Calculated properties

| crystal | symmetry | case | theory | remark | result |
|---|---|---|---|---|---|
| NiPdFe₂Mn₂ | No. 38 | - | r²SCAN | - | electronic density of states near the Fermi level (within about 0.4 eV) 0.850 states/eV per atom; spin polarization around the Fermi energy -40.72 %; maximum site-projected spin moment 3.427 μB |
| Pd₂YSi | No. 194 | neutral yttrium interstitial (Yᵢ), cell size N_atoms = 32 | GGA-PBEsol | - | electronic density of states near the Fermi level (within about 0.4 eV) 0.512 states/eV per atom |
| neptunium trihydride | No. 164 | lanthanum on the neptunium site (La_{Np}), 1/12 substitution | HSE | - | electronic density of states near the Fermi level (within about 0.4 eV) 0.117 states/eV per atom; spin polarization around the Fermi energy 5.78 %; total spin magnetic moment of the cell 3.745 μB; maximum site-projected spin moment 3.002 μB |
| Ga₂In₂Mg | No. 127 | thallium on the indium site (Tl_{In}), 1/12 substitution | AM05 | - | electronic density of states near the Fermi level (within about 0.4 eV) 0.436 states/eV per atom |
| TiSi3TaC5 | P3m1 | N substituting for C (site 2 of 5), 1 in 20 | DFT-LDA | - | electronic density of states near the Fermi level (within about 0.4 eV) 0.193 states/eV per atom |
| W₃V₄ | No. 139 | neutral vanadium-site vacancy (v_{V}) (site 2 of 2), cell size N_atoms = 35 | GGA-PBEsol | - | electronic density of states near the Fermi level (within about 0.4 eV) 1.025 states/eV per atom |
| SrCa2Ga2 | P4/mbm | neutral Sr vacancy, 30-atom cell | GGA-PBEsol | doubtful | electronic density of states near the Fermi level (within about 0.4 eV) 0.770 states/eV per atom |
| W₂GeSi₃ | No. 11 | antimony on the germanium site (Sb_{Ge}), 1/4 substitution | r2SCAN+D3(BJ)-ATM | - | electronic density of states near the Fermi level (within about 0.4 eV) 0.166 states/eV per atom |